- RbNi(SeH)Se [Fmm2]: r²SCAN+rVV10 mass per unit volume 4.66 g/cm3, energy above the lowest-energy combination of other phases 102 meV/atom, E_coh per atom 3.24 eV/atom
- MnFeGeO4 [Cmc21]: r²SCAN+U (remark: the magnetic order is undecided) largest local moment 4.21 Bohr magnetons, saturation magnetization 0.59 T, energy change from FM to the most stable non-FM ordering -12 meV per magnetic atom
- NaCoGeO4 [Imma]: DFT-r2SCAN calculated lowest direct bandgap 1.99 eV
- K2CrP2 [Ibam]: r²SCAN+rVV10 heat of formation -0.49 eV/atom
- Li3Ba2TaN4 [C2/c]: DFT-r2SCAN mass per unit volume 5.73 g/cm3, energy above the lowest-energy combination of other phases -24 meV/atom, E_coh per atom 4.62 eV/atom
- Cs2CoMnS4 [C2/c]: DFT-r2SCAN heat of formation -1.06 eV/atom
- AgBiOS [P4/nmm]: r²SCAN+rVV10 average volume per atom 17.6 Å³/atom
- Ba2MgAs2O6 [R-3m]: DD-r²SCANH with spin-orbit coupling lowest direct band-to-band transition energy minus band gap in DD-r2SCANH 0.74 eV
- U4BeSi3 [Pmm2], temperature: 1200: PET-OMat, by classical dynamics average linear CTE (300–1200 K, MD with a universal MLIP) 10.9 ×10⁻⁶ K⁻¹
- Cs2HBr [R-3m]: G0W0 with the Bethe-Salpeter equation (from r²SCAN) (remark: estimated for the indirect exciton, with the direct one at 4.63 eV) calculated E_g^opt (G0W0+BSE) 4.47 eV
- YHfO2N [P212121]: DFT-HSE06 calculated bandgap 4.46 eV
- orthorhombic K3SbS4: r²SCAN, static, by perturbation theory static Kurtz–Perry coefficient d_KP 8.12 pm/V, maximum co-polarised NLO coefficient d in the static limit 12.80 pm/V